Simulation summary

Within DFT (r2SCAN), BiTiGeO6 (space group No. 163) is found to have a Ti quadrupolar coupling constant CQ (absolute value) of 18.3 MHz, a highest nuclear quadrupole resonance frequency of titanium of 3.93 MHz, an electric field gradient Vzz at Ge of 1.17 ×10²¹ V/m², an electric field gradient asymmetry η at the germanium nucleus of 0.00, a Ge quadrupolar coupling constant CQ (absolute value) of 5.54 MHz and a highest nuclear quadrupole resonance frequency of germanium of 0.923 MHz.
ScTi2Co9 (space group R-3m) was studied in DFT (r2SCAN), where its Ti quadrupolar coupling constant CQ (absolute value) equals 10.4 MHz and its highest nuclear quadrupole resonance frequency of titanium equals 2.22 MHz.
Within r2SCAN+U, RbVF4 (space group No. 15) is found to have a V quadrupolar coupling constant CQ (absolute value) of 8.95 MHz and a highest nuclear quadrupole resonance frequency of vanadium of 1.76 MHz.
Pd2TaGa (space group P4/mmm) was studied in DFT (r2SCAN), where its Ga quadrupolar coupling constant CQ (absolute value) equals 6.20 MHz and its highest nuclear quadrupole resonance frequency of gallium equals 3.10 MHz.
ZrNiZn2 (space group No. 59) was studied in DFT (r2SCAN), where its Ni quadrupolar coupling constant CQ (absolute value) equals 2.82 MHz, its highest nuclear quadrupole resonance frequency of nickel equals 1.42 MHz, its electric field gradient Vzz at Zn equals 4.18 ×10²¹ V/m², its electric field gradient asymmetry η at the zinc nucleus equals 0.17, its Zn quadrupolar coupling constant CQ (absolute value) equals 12.3 MHz and its highest nuclear quadrupole resonance frequency of zinc equals 3.68 MHz.
Within DFT (r2SCAN), CaScP (space group No. 139) is found to have a Sc quadrupolar coupling constant CQ (absolute value) of 18.9 MHz, a highest nuclear quadrupole resonance frequency of scandium of 3.92 MHz, an electric field gradient Vzz at P of -0.63 ×10²¹ V/m² and an electric field gradient asymmetry η at the phosphorus nucleus of 0.00.
Within DFT (r2SCAN), Rb2K2IrO4 (space group No. 12) is found to have a K quadrupolar coupling constant CQ (absolute value) of 5.29 MHz, a highest nuclear quadrupole resonance frequency of potassium of 2.83 MHz, an electric field gradient Vzz at O of -7.46 ×10²¹ V/m², an electric field gradient asymmetry η at the oxygen nucleus of 0.09, an O quadrupolar coupling constant CQ (absolute value) of 4.62 MHz and a highest nuclear quadrupole resonance frequency of oxygen of 1.38 MHz.
Within DFT (r2SCAN), BaGa2Sn6 (space group No. 123) is found to have a Ga quadrupolar coupling constant CQ (absolute value) of 4.73 MHz and a highest nuclear quadrupole resonance frequency of gallium of 2.37 MHz.
Within DFT (r2SCAN), Ca4InBi (space group No. 123) is found to have an In quadrupolar coupling constant CQ (absolute value) of 66.2 MHz, a highest nuclear quadrupole resonance frequency of indium of 11.0 MHz, an electric field gradient Vzz at Bi of -3.71 ×10²¹ V/m², an electric field gradient asymmetry η at the bismuth nucleus of 0.00, a Bi quadrupolar coupling constant CQ (absolute value) of 37.9 MHz and a highest nuclear quadrupole resonance frequency of bismuth of 6.32 MHz.
Within r2SCAN+U, K2NiPuO6 (space group No. 139) is found to have a Ni quadrupolar coupling constant CQ (absolute value) of 15.2 MHz and a highest nuclear quadrupole resonance frequency of nickel of 7.62 MHz.
Within DFT (r2SCAN), La3RuTl (space group No. 176) is found to have a Ru quadrupolar coupling constant CQ (absolute value) of 189 MHz, a highest nuclear quadrupole resonance frequency of ruthenium of 56.8 MHz, an electric field gradient Vzz at Tl of -9.41 ×10²¹ V/m² and an electric field gradient asymmetry η at the thallium nucleus of 0.00.
Zn(BF4)2 (space group C2/c) was studied in r2SCAN+rVV10, where its B quadrupolar coupling constant CQ (absolute value) equals 0.824 MHz and its highest nuclear quadrupole resonance frequency of boron equals 0.414 MHz.